Simulation summary

| compound | symmetry | case | method | elastic strain energy [meV per atom] | average in-plane stress (tensile positive) [GPa] |
|---|---|---|---|---|---|
| γ-Ge3N4 | Fd-3m | +0.75% biaxial strain in the (001) plane | PBE+D3(BJ) | 1.327 | 2.840 |